DFT results

Q: What does PET-OMAD-S (machine-learned potential) give for InGaAl₈As₈Sb₂ (space group C2, No. 5)?
A: The V/N is 24.5 Å³ per atom.

Task: estimate the AM05 result for a substitutional rhenium impurity at the hafnium site (12-fold site) in Hf₅Te₄ (space group I4/m, No. 87) (site fraction 1/15) (remark: doubtful: it includes the strain energy of another functional's geometry).
Answer: substitution energy 1.11 eV

Task: estimate the LDA result for Ni₃Cu₂Al₃ (space group P1̄, No. 2).
Answer: DOS within ~0.4 eV of EF 0.437 states/eV per atom

Q: What does r²SCAN give for Mg4Cd3Hg3S2Se8 (space group Pm)?
A: The average distance from Cd to its 4 nearest neighbors is 2.631 Å and the average distance from Hg to its 4 nearest neighbors is 2.655 Å.

Q: What does r²SCAN give for a substitutional zinc impurity at the germanium site in Zr₃PdAl₃Ge₂ (space group P31m, No. 157) (site fraction 1/6)?
A: The substitution energy is 0.37 eV.

Task: estimate the optB86b-vdW result for a substitutional gold impurity at the lead site (site 2 of 2) in Pb₂ZrTiO₆ (space group R3m, No. 160) (site fraction 1/8) (remark: doubtful: it includes the strain energy of another functional's geometry).
Answer: substitution energy 4.26 eV

Task: estimate the SOGGA11 result for a substitutional platinum impurity at the iridium site in Ba₄IrO₆ (space group R3̄c, No. 167) (site fraction 1/4).
Answer: net magnetic moment of the simulation cell (spin only) 3.001 μB and maximum spin magnetic moment on a single atom 0.558 μB

Task: estimate the r2SCAN+D3(BJ)-ATM result for the (110) surface plane of NaO (space group Cmce, No. 64) (t_film = 6.4 Å).
Answer: EA 0.94 eV

Task: estimate the PBEsol result for the (112̄0) surface plane of ZnWN₂ (space group P6₃/mmc, No. 194) (t_film = 5.8 Å).
Answer: ionization energy 3.95 eV

Q: What does MACE-MPA-0 (machine-learned potential) give for a neutral vacancy on the titanium sublattice (14-fold site) in Ti₃Fe₄Ga (space group P4/mmm, No. 123) (32-site supercell, all Δμ = 0 relative to the elemental phases)?
A: The formation enthalpy is 3.78 eV.

Q: What does TASK give for neutral hafnium on the silicon site in HfSnSi₂O₈ (space group Cmmm, No. 65) (24 atoms/cell)?
A: The calculated widest gap in the density of states around EF is 5.017 eV and the calculated energy separation between the highest filled and lowest empty states is 5.017 eV.

Task: estimate the PET-MAD-S 1.6 (machine-learned potential) result for Sc₈As₄SbPSe₂ (space group C2/m, No. 12).
Answer: speed of sound (shear waves, polycrystal) 3.430 km/s and ΘD (elastic) 410.0 K

Q: What does HSE12 give for the (110) surface of MnPd3Al4 (space group P4/mmm) (4.2 Å film)?
A: The workfunction is 4.75 eV.

Task: estimate the SevenNet-l3i5 (machine-learned potential) result for VPd₇ (space group I4/mmm, No. 139).
Answer: elastic tensor component C44 78.29 GPa, Hill-averaged Poisson ratio 0.354, longitudinal wave speed cL in a polycrystal 4.594 km/s, speed of sound (shear waves, polycrystal) 2.186 km/s and ΘD (elastic) 295.7 K

Task: estimate the HSE06 result for the (010) surface of MgAu3Zn4 (space group C2/m) (3.6 Å film) (remark: doubtful).
Answer: workfunction 4.07 eV

Task: estimate the HISS result for a substitutional tantalum impurity at the scandium site (14-fold site) in Sc₃CoCu₂ (space group P4/mmm, No. 123) (site fraction 1/12).
Answer: DOS within ~0.4 eV of EF 0.456 states/eV per atom, spin polarization near the Fermi level 11.28 %, net magnetic moment of the simulation cell (spin only) 2.861 μB and maximum spin magnetic moment on a single atom 1.652 μB

Q: What does PET-OMat-S (machine-learned potential) give for ZrMn₆AlIn₄Sn (space group P6̄m2, No. 187)?
A: The K0 is 75 GPa.

Q: What does PET-OMat-S (machine-learned potential) give for the (101̄0) surface plane of Cu₂FeAlO₄ (space group P3̄m1, No. 164) (t_film = 9.8 Å)?
A: The surface energy γ is 0.81 J m⁻².

Task: estimate the HISS result for a neutral nitrogen interstitial in Mg₇Au (space group Fm3̄m, No. 225) (64 atoms/cell) (remark: doubtful: the cell's symmetry or starting geometry may have kept it from a lower structure).
Answer: DOS within ~0.4 eV of EF 0.350 states/eV per atom

Q: What does r²SCAN give for the (100) surface plane of Co₅Cu₂ (space group Immm, No. 71) (t_film = 4.9 Å)?
A: The surface energy γ is 2.30 J m⁻².

Q: What does r²SCAN give for a substitutional tin impurity at the titanium site (site 1 of 4) in Ti₄VC₂N₃ (space group R3m, No. 160) (site fraction 1/16)?
A: The DOS within ~0.4 eV of EF is 0.382 states/eV per atom.

Task: estimate the WC result for MgCd₂Hg₂Se₅ (space group I4̄m2, No. 119) (remark: without LO-TO splitting).
Answer: maximum zone-center phonon frequency (no LO-TO splitting) 298 cm^-1

Q: What does r²SCAN give for a neutral vacancy on the chromium sublattice in CrN₂ (space group P6̄m2, No. 187) (36-atom supercell, N-rich conditions) (remark: doubtful)?
A: The formation enthalpy is 5.38 eV.

Q: What does PBEsol give for YNbN2O (space group Ima2)?
A: The reciprocal of the direction-averaged inverse hole effective mass is 1.591 mₑ, the G_VRH is 76.76 GPa, the Hill Young's modulus EH is 204.1 GPa, the Γ-point frequency of the computational cell's topmost phonon branch is 884.0 cm^-1, the Hill-averaged Poisson ratio is 0.330 and the longitudinal wave speed cL in a polycrystal is 7.024 km/s.

Task: estimate the PBEsol result for the (100) surface plane of Mg₂ScZn (space group I4/mmm, No. 139) (t_film = 4.5 Å).
Answer: DOS within ~0.2 eV of EF 0.643 states/eV per atom

Task: estimate the HSE06 result for a substitutional cadmium impurity at the indium site (next to 3 As and 1 Sb) in In₃GaAsSb₃ (space group R3m, No. 160) (site fraction 1/12).
Answer: calculated energy separation between the highest filled and lowest empty states 0.000 eV

Task: estimate the r²SCAN result for a substitutional bismuth impurity at the arsenic site (site 2 of 3) in Ga₈PAs₅Sb₂ (space group Pmm2, No. 25) (site fraction 1/10).
Answer: cell parameter a 4.107 Å, unit cell dimension b 8.219 Å, cell length c 11.57 Å, mean dopant–neighbour distance over the 4 closest atoms 2.657 Å and per-atom volume change ΔV/V0 2.074 %

Task: estimate the HSEsol result for a substitutional zinc impurity at the platinum site (site 4 of 4) in Pt₉CuSn₂ (space group P4/mmm, No. 123) (site fraction 1/18).
Answer: DOS within ~0.4 eV of EF 0.420 states/eV per atom

Q: What does HSE06 give for the (10-11) surface of LaC8 (space group P6/mmm) (12.7 Å film)?
A: The calculated band-gap energy is 0.00 eV.

Task: estimate the PET-OMat-S (machine-learned potential) result for LuSc₅Hf₂N₈ (space group Immm, No. 71).
Answer: V/N 11.8 Å³ per atom

Q: What does PBEsol give for a neutral Ni vacancy (11-fold site) in LaPdNi4 (space group Cmmm) (36-atom cell, from the pure elements)?
A: The formation enthalpy is 0.91 eV.

Task: estimate the r²SCAN result for a substitutional lithium impurity at the vanadium site in Y₂V₂O₇ (space group Fd3̄m, No. 227) (site fraction 1/8).
Answer: DOS within ~0.4 eV of EF 0.150 states/eV per atom, spin polarization near the Fermi level 87.43 %, net magnetic moment of the simulation cell (spin only) 4 μB and maximum spin magnetic moment on a single atom 0.844 μB